Within r2SCAN, neutral V(In) (next to 4 As) in InAlAsSb [Cm, monoclinic] (cell size N_atoms = 32) is found to have a mean outward shift of the defect site's first shell of neighbours of -0.188 Å and a largest shift of a host atom of 0.253 Å.